{"compound": "zinc blende AlN with Zn on 25% of the cation sites and Sn on 25% of the cation sites", "system": "stress-free, one quasi-random Al24Zn12Sn12N48 cell", "method": "DFT-PBEsol", "remark": "not checked against measurements", "energy relative to the wurtzite phase [meV per formula unit]": 1.4}